Simulation summary

| Crystal | Space group | Case | Functional | Remark | Result |
|---|---|---|---|---|---|
| rhombohedral Sc2CF2 | R-3m, no. 166 | - | r2SCAN+D3(BJ) | doubtful | hole mass (harmonic mean over directions) 1.071 m_e |
| triclinic RbCsSe6 | P1, no. 1 | - | r2SCAN | - | hole mass (harmonic mean over directions) 1.949 m_e; energy of mixing from CsSe3 and RbSe3 in the P-1 structure 3.142 meV/atom |
| orthorhombic SnSeCNF | Pnma, no. 62 | - | rev-vdW-DF2 | doubtful | hole mass (harmonic mean over directions) 1.093 m_e |
| monoclinic Ga4SeSTe4 | Cm, no. 8 | - | PBEsol | - | hole mass (harmonic mean over directions) 0.320 m_e; shear modulus (Hill average) 17.70 GPa; Young's modulus (Hill average) 43.56 GPa; highest zone-centre vibration of the computed cell 357.3 cm⁻¹; energy of mixing from Ga2SeTe2 and Ga2STe2 in the Imm2 structure 0.628 meV/atom; Poisson's ratio (Hill average) 0.231 |
| monoclinic Mg6STe5 | C2/m, no. 12 | - | r2SCAN | doubtful | hole mass (harmonic mean over directions) 0.549 m_e |
| monoclinic AsSeCl | C2/m, no. 12 | free-standing 2D crystal, thickness 1 layer | EV93 | - | hole mass (harmonic mean over directions) 0.833 m_e |
| monoclinic Sc2KCsTe4 | C2/m, no. 12 | - | BLYP | - | hole mass (harmonic mean over directions) 0.359 m_e |
| monoclinic LiH2N | C2/c, no. 15 | free-standing 2D crystal, 3 monolayers | r2SCAN+D3(BJ) | - | hole mass (harmonic mean over directions) 0.986 m_e |